First-principles data

reaction H2* → 2 H* on I-precovered (6.5 nm⁻²), Al-terminated Al3Ta(110), supercell area of 1.4 nm²; optB88-vdW//rev-vdW-DF2 (remark: the same calculation in rev-vdW-DF2 missed its lab check on clean surfaces' barriers; the layer has a lower arrangement that the search missed; the layer rearranges into a higher form than its reference, and a lower one may exist; the saddle is mainly another motion than the bond's breaking; it binds differently on the clean surface); transition-state energy relative to that on the clean surface, both referenced to the gas phase -0.20 eV
zinc-blende ZnSe (#216), F_Se defect, q = +1, F displaced from the lattice site after relaxation; r2SCAN + T-matrix (remark: not checked against measurements; the defect's scattering is probably a little low; a charged defect's resonance can depend on the cell's size; rough, as a distortion around the defect is nearly unstable); lowest resonance frequency of phonon scattering from scattering phase shifts, sharp and broad resonances alike 1.3 THz
Ge(110) surface with all other sites capped by H, band of the wag of BH2 bonded to two Ge (one mode per cell) at the reacting site after the step B2H6(g) → BH3* + BH3(g) (at two bonded surface atoms (bare Ge and bare Ge)), 1.4 nm² surface cell; rev-vdW-DF2 (remark: not checked against measurements; the product may have lower forms); surface-normal component of the infrared intensity per cell 0.0 km/mol
aqueous [Cr(C3H2O4)(OH)(H2O)3], octahedral, quartet, ligand bound by 2 carboxyl O; ligand, in any protonation state: malonate; B3LYP-D4/C-PCM with no outer waters; O–H distance for the bond involving the most positive hydrogen atom 0.972 Å; vibrational zero-point energy 376.7 kJ mol⁻¹; coordination number of Cr 6
NH2/NH-terminated β-Si3N4(0001) with 6.0 NH2 nm⁻² and 6.0 NH nm⁻², surface N atom (bonded to H and Si, and to B of the adsorbate; donating an H bond to N; level with the adsorbate-free surface's top heavy atom) beside the adsorbed product of the step N-BCl2* + N2H4 → N-BCl(NHNH2)* + HCl (earlier: BCl3 binds at N-H and loses Cl as HCl), surface concentration Γ = 0.67 nm⁻²; PBEsol ΔSCF on r2SCAN+rVV10 geometries (remark: its lab check passed, but had no case like this; the product may have lower forms); N 1s core-level binding energy (CLBE, from the surface's pre-adsorption vacuum level, aligned to one measured peak) 401.62 eV; ΔEB(N 1s) relative to the substrate line 1.07 eV
cubic HfN (#225), vacancy-mediated migration of cadmium, substituting for Hf, as a complex with a vacant Hf site; RPBE on r2SCAN geometries (remark: the same calculation in r2SCAN missed its lab check); activation energy of diffusion at a fixed vacancy concentration 3.95 eV
the gas-phase oxygen transfer Ru(CH2CHCHCH2)(CO)2 + N2O → RuO(CH2CHCHCH2)(CO)2 + N2; transition-state theory with Eckart tunneling on r2SCAN-D4//ωB97X-D3(BJ) (remark: the same calculation in ωB97M-V missed its lab check on rates; a far lower saddle may exist); log10(k∞/cm³ molecule⁻¹ s⁻¹) at 100 °C -27.2; log10(k∞/cm³ molecule⁻¹ s⁻¹) at 200 °C -24.3; log10(k∞/cm³ molecule⁻¹ s⁻¹) at 300 °C -22.4; log10(k∞/cm³ molecule⁻¹ s⁻¹) at 400 °C -21.0
Si DB (SiO2≡Si•) near the SiO2/strained Si0.75Ge0.25(110) interface (Si0.75Ge0.25 lattice-matched to Si), 1.4 Å into the amorphous SiO2 from interface 1, total charge 0, reaction: Si-F + H2O → Si-OH + HF; r²SCAN (remark: one path at one site in one model; an end point may not be fully relaxed; more than one step, with one saddle converged; the reactants have a lower arrangement; only H's modes are counted, with one too many at the saddle; not checked against measurements); zero-point vibrational energy (ZPVE) correction to the forward barrier height, with H -0.099 eV; ZPE correction to Ea,fwd with D in place of H -0.070 eV; zero-point vibrational energy correction to the reverse activation barrier, ordinary hydrogen (¹H) -0.069 eV; ZPE(transition state) − ZPE(final state) for deuterium -0.049 eV; reaction-energy shift from zero-point motion for ¹H -0.030 eV; ZPE(final state) − ZPE(initial state), D isotope -0.022 eV
fluorinated m-HfO2(-111) slab with F coverage of 18.3 nm⁻², one impact of a neutral 50 eV Xe atom, θ = 0°, impact point 0.1 Å from the uppermost Hf atom, impact parameter 0.54 Å to an F at +1.8 Å and 0.10 Å to an Hf at 0 Å relative to the top, Ts = 0 K, depth positive below the highest host atom, negative above; r2SCAN molecular dynamics (remark: one trajectory, not a mean); E_kin,slab(t = 55.2 fs) 24.67 eV; E_kin,slab(t = 63.6 fs) 29.35 eV; E_kin,slab(t = 147.6 fs) 17.58 eV; E_kin,slab(t = 189.5 fs) 16.23 eV; E_kin,slab(t = 229.2 fs) 13.01 eV; E_kin,slab(t = 305.4 fs) 16.84 eV
gas-phase protolysis Pt(CH3)3Cp + CH3CH2OH → Pt(CH3CH2O)(CH3)2Cp + CH4; transition-state theory with Eckart tunneling on PW6B95-D3(BJ)//ωB97X-D3(BJ) (remark: the same calculation in ωB97M-V missed its lab check on rates); log10(k∞/cm³ molecule⁻¹ s⁻¹) at 100 °C -40.8; log10(k∞/cm³ molecule⁻¹ s⁻¹) at 200 °C -35.5; log10(k∞/cm³ molecule⁻¹ s⁻¹) at 300 °C -32.0; log10(k∞/cm³ molecule⁻¹ s⁻¹) at 400 °C -29.4
amorphous oxide with a metal composition of In:Ga:Zn = 1:3:6, O atom (neighbours Zn at 1.92 Å (which has 4 O), Zn at 1.92 Å (4 O), Zn at 1.96 Å (4 O), In at 2.15 Å (6 O); 2.64 Å from the defect) at an O vacancy (charge +2; the missing O was bonded to 1 Ga and 2 Zn; nearest metals Zn at 2.3 Å, Zn at 2.4 Å, Ga at 2.5 Å, Zn at 2.9 Å and Ga at 3.0 Å); LAK on r2SCAN geometries (remark: such values missed their lab check; a learned potential made the glass); oxygen-17 quadrupolar coupling C_Q 1.82 MHz; quadrupolar asymmetry parameter ηQ 0.34
gaseous HfCl3(NH2), name: amidotrichlorohafnium; binary-encounter-Bethe (BEB) theory on G0W0 levels//ωB97X-D3(BJ) (remark: not checked against measurements); ⟨σ_ion v⟩ for Maxwellian electrons at kT_e = 2 eV 3e-16 m³/s; ⟨σ_ion v⟩ for Maxwellian electrons at kT_e = 3 eV 3e-15 m³/s; ⟨σ_ion v⟩ for Maxwellian electrons at kT_e = 5 eV 2.2e-14 m³/s; ⟨σ_ion v⟩ for Maxwellian electrons at kT_e = 10 eV 1.2e-13 m³/s
amorphous In-Zn-O with In:Zn = 1:1, O atom (bonded to 3 In and 1 Zn at 2.10 to 2.24 Å), defect-free, melt-quenched sample 6; HSE06 on r2SCAN geometries (remark: such values missed their lab check; a learned potential made the glass); oxygen-17 quadrupolar coupling C_Q 2.81 MHz
amorphous SiO2 surface at a coverage of 4.1 OH per nm², Si atom (in C2H7O2Si; bonded to 2 O and C, and to O of the surface) of the adsorbed product of the step O-SiMe(OMe)2* + H2O → O-SiMe(OH)(OMe)* + MeOH (earlier: SiMe(OMe)3 binds at O-H and loses OMe as MeOH), surface concentration Γ = 0.69 nm⁻²; r2SCAN ΔSCF on r2SCAN+rVV10 geometries (remark: not checked against measurements; one small patch, and a learned potential made the glass; the surface is metastable, as it has a lower form; the product may have lower forms); core-level Si 2p3/2 binding-energy shift (relative to Si bonded to 3 O and C in gaseous SiMe(OMe)3) 0.52 eV; initial-state part of the Si 2p3/2 shift (relative to Si bonded to 3 O and C in gaseous SiMe(OMe)3) 1.05 eV; final-state (screening) part of the Si 2p3/2 shift (relative to Si bonded to 3 O and C in gaseous SiMe(OMe)3) -0.53 eV
(111) face of bare aluminum, ordered monolayer of the alcohol C18H38O (R-OH → RO* + ½ H2, R = octadecyl), coverage 4.84 molecules nm⁻², 1 per surface cell; rev-vdW-DF2 (remark: this kind of calculation missed its lab check); coating thickness t (highest atom of the surface before coating to highest atom of the monolayer, H ignored) 20.6 Å
V_O+H complex in a-SnZnO with Sn:Zn = 1:1, over 12 sampled electron-trap-capable sites, EC − EF = 0 eV; HISS (remark: a learned potential made the glass; not checked against measurements); fraction of sites with stable charge state +1 67 %; fraction of sites with stable charge state -1 33 %
bare Co(0001), surface Co atom (bonded to H and 9 Co; level with the adsorbate-free surface's top heavy atom; one of 3 alike) beside reacted HI (split into I (on Co) and H (on Co)), coverage 1.19 per nm²; r2SCAN ΔSCF on r2SCAN+rVV10 geometries (remark: its lab check passed, but had no case like this; other products may be lower; about the mean of a spin-split line); ΔEB(Co 2p3/2) relative to the substrate line -0.06 eV; Co 2p3/2 XPS shift due to initial-state effects, measured from the substrate's own peak -0.09 eV; relaxation contribution to the Co 2p3/2 chemical shift with respect to the substrate peak 0.03 eV
Cu substituting for Al at the coincidence interface of NiAl(110) with two sheets of graphene, most stable site, one solute atom per 1.04 nm², matched at 9:20 surface cells, rotated by 30°, graphene strained by 0.8% and -1.2%; r2SCAN+rVV10 (remark: an idealized interface, with no sites tried inside the graphene); closest Cu-Ni separation at the solute atom 2.42 Å; closest Cu-Al separation at the solute atom 2.78 Å; net atomic charge of the Cu solute (Bader) -0.10 e; Voronoi volume of the Cu solute 11.5 Å3
Ge substituted at the Ta position in non-crystalline Ta50N32O18, mean value over the sites sampled; PBEsol on r2SCAN geometries (remark: not checked against measurements; a learned potential made the glass; some hops differ from the host atom's; only 2 sites gave a value; sites were chosen for an easy hop of the host's atom); dopant–vacancy pair binding energy, adjacent Ta vacancy, positive if attractive -0.24 eV; vacancy-mechanism activation energy referenced to Ta self-diffusion, ΔEm − Eb with Eb positive for attraction -0.22 eV
the gas-phase abstraction Al(CH3CH(CH3)O)(CH3)2 + CF3 → Al(CH3CH(CH2)O)(CH3)2 + CHF3; PW6B95-D3(BJ)//ωB97X-D3(BJ) (remark: the same calculation in ωB97M-V missed its lab check on activation energies); ΔH‡(298 K) relative to separated reactants on the doublet surface 21.8 kJ mol⁻¹
the gas-phase reaction Al(Me-amd)3 + H2O → Al(OH)(Me-amd)2 + HMe-amd, Me-amd: N,N'-dimethylacetamidinato; ωB97M-V//PBE0-D3(BJ) (remark: not checked against measurements; the saddle lies below the separated products; the reactants first form a complex; the barrier from the reactants' complex may be much higher); activation Gibbs energy ΔG‡ at 298 K and 1 bar for a single step, with separated reactants as the zero of energy 32 kJ mol⁻¹; activation Gibbs energy ΔG‡ at 500 K and 1 bar for a single step, with separated reactants as the zero of energy 67 kJ mol⁻¹; activation Gibbs energy ΔG‡ at 700 K and 1 bar for a single step, with separated reactants as the zero of energy 101 kJ mol⁻¹
orthorhombic IrSi (#62), free-standing [100] nanowire (d = 0.81 nm), modeled as a periodic Ir10Si10 cell of 20 atoms; PBEsol + non-self-consistent spin-orbit coupling on rescaled r2SCAN geometries (remark: partly reconstructed from the ideal cut); density of states at the Fermi level 0.341 states/(eV atom)
cubic Ta (#229), fluorine interstitial at an edge dislocation with Burgers vector b = 1/2⟨111⟩, b = 1/2⟨111⟩, line direction ⟨112⟩, slip plane (110), defect spacing of 8.0 Å along the line; r2SCAN on PBEsol geometries (remark: this method missed its lab check); defect–dislocation binding energy, positive for attraction 0.76 eV
perovskite (BaZrO3)_8 containing 1 substitutional C at Zr positions, R3m, fully optimized at zero pressure, pseudocubic axes ordered a ≤ b ≤ c, single-domain fixed-cell response at 0 K; r2SCAN+rVV10 with PBEsol's Born charges and ε∞ (remark: this method missed its lab check; a very soft mode makes the permittivity uncertain along one axis; the cell is polar, so this may be a frozen ferroelectric's response; its symmetry isn't settled); average total (electronic + ionic) dielectric constant 57.1; a-axis static dielectric constant 57.1; static εr along b 57.1; zero-frequency relative permittivity for E ∥ c 57.1